A (100) slab of SrPdAl$_{3}$ in I4mm (6.5 Å film) was studied in HSEsol (remark: doubtful: it includes the strain energy of another functional's geometry), where its surface energy equals 1.1 J/m2.
The neutral Sr vacancy in SrNiSnGe2 in I4mm (25-atom cell) was studied in r2SCAN meta-GGA, where its density of states within about 0.4 eV of the Fermi level equals 0.388 states/eV per atom.
Al$_{2}$GaPN$_{2}$ in C2 was studied in optB88-vdW (remark: doubtful: it includes the strain energy of another functional's geometry), where its energy of mixing from Al2GaP3 and Al2GaN3 in the Immm structure equals 276.5 meV/atom.
Within DD-r2SCANH, K$_{2}$MgGeS$_{4}$ in C2 is found to have a calculated widest gap near the Fermi level of 5.145 eV and a calculated gap between filled and empty levels of 5.145 eV.
RhAl$_{2}$ in P$\bar{6}$2m was studied in optB88-vdW, where its density of states within about 0.4 eV of the Fermi level equals 0.289 states/eV per atom.
Within GGA-PBEsol, an In dopant on a Hf site (In$_\text{Hf}$) (13-fold site) in Hf$_{5}$Te$_{4}$ in I4/m (1 in 15) is found to have a density of states within about 0.4 eV of the Fermi level of 0.542 states/eV per atom.
A (11$\bar{2}$0) slab of HfNiGe in P6$_{3}$mc (8.1 Å film) was studied in r2SCAN meta-GGA, where its density of states within about 0.2 eV of the Fermi level equals 0.598 states/eV per atom.
Within TASK, LaRhPdSbAs in P4/nmm is found to have a calculated band gap of 0.0 eV.
Within r2SCAN+SOC, a (10$\bar{1}$0) slab of ThPtAl in P$\bar{6}$2m (18.7 Å film) (remark: doubtful: it includes the strain energy of another functional's geometry) is found to have a surface energy of 1.6 J/m2.
Within optPBE-vdW, a neutral Ge-on-Pt antisite (site 2 of 5) in Mg3Pt12Ge in P4/mmm (32-atom cell) is found to have a density of states within about 0.4 eV of the Fermi level of 0.651 states/eV per atom.
The (100) surface of Co3Pt3Ni2 in Immm (3.6 Å film) was studied in GGA-PBEsol, where its calculated band gap equals 0.0 eV.
ordered CoIn$_{0.25}$Al$_{0.75}$ in Pmmm was studied in AM05, where its calculated band gap equals 0.0 eV.